Computed values

DFT-r2SCAN predicts that a (101)-oriented ordered LaGa0.8Al0.2 surface (space group P4/mmm, #123) (3.6 Å film) has a calculated band gap of 0.00 eV.

DFT-PBEsol gives ordered Cs0.25K0.75AcCl4 (space group R-3m, #166) an E_f of -2.33 eV/atom.

TM predicts that a neutral Rh interstitial (Rh_{i}) in Zr6RhSb2 (space group P31m, #157) (27-atom cell, from the pure elements) (remark: doubtful: it includes the strain energy of another functional's geometry) has an E_f of 1.47 eV.

WC gives Ag3Br2Cl2 (space group P-1) a density of states within about 0.4 eV of the Fermi energy of 0.452 states/eV per atom.

HSE12s gives SrAuAg2 (space group R3m, #160) a calculated band gap of 0.00 eV.

DFT-r2SCAN predicts that the (100) surface of MgAuZn2 (space group I-4m2) (12.2 Å film) has a density of states within about 0.2 eV of the Fermi energy of 0.254 states/eV per atom.

HSEsol predicts that a neutral C interstitial (C_{i}) in Si5C3 (space group P3m1, #156) (32-atom cell) has a density of states within about 0.4 eV of the Fermi energy of 0.109 states/eV per atom.

DFT-PBEsol gives TaNb3As2P2 (space group Cm) a density of states within about 0.4 eV of the Fermi energy of 0.239 states/eV per atom and a ΔE_mix vs. Cm Nb2AsP and Cm Ta2AsP of -2.974 meV atom⁻¹.